According to HSE06-D3//r²SCAN+rVV10, AsH3 on 4H-polytype SiC(0001) whose top Si atoms each carry one H (intact molecule, surface coverage 1.02 nm^-2) (remark: not checked against measurements) has an adsorption energy (negative if bound) of -0.23 eV.

At the HSE06-D3//r²SCAN+rVV10 level, TaCl5 adsorbed on a freestanding MoS2 monolayer with one S vacancy per 16 top-layer S sites (intact molecule, surface coverage 0.72 nm^-2) (remark: not checked against measurements) shows an adsorption energy (negative if bound) of -0.99 eV.

According to r²SCAN+rVV10, SF4 adsorbed on bare RuAl(110) (coverage 1.00 per nm², intact) (remark: this method missed its lab check; at best metastable, as a reacted form is lower in r2SCAN+rVV10) has an adsorption energy (negative if bound) of -0.35 eV.

According to ωB97M-V//r²SCAN+rVV10, HfCl4 on H-terminated Ge(110), all top-layer Ge dangling bonds capped by H (intact molecule, surface coverage 0.74 nm^-2) (remark: not checked against measurements) has an adsorption energy (negative if bound) of -0.46 eV.